First-principles data

[HSE06 on r²SCAN geometries] amorphous InGaZnO4 (cooled at 270 K/ps), O atom (bonded to 1 Ga and 2 Zn at 1.83 to 2.02 Å), defect-free, quenched sample 7 (remark: such values missed their lab check; a learned potential made the glass): electric quadrupole coupling constant C_Q of the O-17 nucleus = 4.55 MHz